DFT results

Li10Zn4O9 (P42/nmc), +0.5% biaxial strain in the (001) plane
functional: DFT-LDA
theoretical direct band gap: 2.546 eV

Mg2SnSiN4 (I-4)
functional: DSH
theoretical direct band gap: 4.370 eV

C₉H₅N (P1̄, triclinic), under 0.5 GPa pressure
functional: SCC-DFTB+LJ (tight binding)
theoretical direct band gap: 3.684 eV

GaInS₂Se (Cm, monoclinic)
functional: HSE12
theoretical direct band gap: 1.778 eV

CdAu₂GeSe₃Te (Cm, monoclinic)
functional: HSE
remark: doubtful
theoretical direct band gap: 0.377 eV

C13H12N2O2 (P-1), at 2 GPa
functional: HSE06+D3(BJ)
theoretical direct band gap: 3.555 eV

C₄Cl₆ (R3̄m, rhombohedral), under 4.5 GPa pressure
functional: r²SCAN+D3(BJ)
theoretical direct band gap: 3.933 eV

InRb₂Br₄Cl (I4mm, tetragonal)
functional: CAM-B3LYP
theoretical direct band gap: 6.545 eV